Computed values

rev-vdW-DF2 predicts that substitutional W on the Ta site 3.3 Å below the N-terminated ε-TaN(10-11) surface has a W z-coordinate relative to the top atoms of the clean slab (positive towards vacuum) of -3.32 angstrom, an off-site displacement of W of 0.01 angstrom, a distance from the tungsten atom to its nearest nitrogen neighbor of 2.02 angstrom, a distance from the tungsten atom to its nearest tantalum neighbor of 2.81 angstrom, a net charge on tungsten (Bader partitioning) of 0.83 e and a largest host-lattice atomic displacement u_max of 0.04 angstrom.